CoPdTe4 [P2/m], neutral Pd vacancy, 24-atom cell by r2SCAN => density of states within about 0.4 eV of the Fermi level 0.453 states/eV per atom
InN3Ti2 [No. 164], neutral N vacancy (V_N) (next to 6 Ti), supercell of 24 atoms by PBEsol (remark: doubtful) => density of states within about 0.4 eV of the Fermi level 0.354 states/eV per atom
GaSc6Te2 [No. 189] by PBE => density of states within about 0.4 eV of the Fermi level 1.069 states/eV per atom
C4NbZr3 [No. 166], S atom occupying a C lattice site (S_C) (next to 6 Zr), 1 out of 16 by optB86b-vdW => density of states within about 0.4 eV of the Fermi level 0.249 states/eV per atom
Ga6N5P [No. 156], O atom occupying a N lattice site (O_N) (site 3 of 5), 6.67% O-doped by PBEsol => density of states within about 0.4 eV of the Fermi level 0.105 states/eV per atom
C4Nb3Ta [No. 187] by PBEsol => density of states within about 0.4 eV of the Fermi level 0.396 states/eV per atom
Ti5Al2C3 [R-3m], Nb substituting for Ti (site 1 of 3), 6.67% Nb by SCAN => density of states within about 0.4 eV of the Fermi level 0.326 states/eV per atom
BiHfPt [No. 107], neutral Hf self-interstitial (Hf_i), supercell of 27 atoms by PBE => density of states within about 0.4 eV of the Fermi level 0.630 states/eV per atom
BCLa [No. 107], Ca atom occupying a La lattice site (Ca_La), 1 out of 8 by LAK => density of states within about 0.4 eV of the Fermi level 0.364 states/eV per atom
MnN2Na4S [No. 123] by PBEsol => density of states within about 0.4 eV of the Fermi level 0.300 states/eV per atom
γ-TiAl [P4/mmm], W substituting for Ti, 1 in 16 by PBE => density of states within about 0.4 eV of the Fermi level 0.823 states/eV per atom
Se4TiW [No. 51] by GFN1-xTB (tight binding) (remark: doubtful: it relaxed to a cell whose proportions differ from the given one's by over 8%) => density of states within about 0.4 eV of the Fermi level 0.832 states/eV per atom, highest zone-centre vibration of the computed cell 292.8 cm⁻¹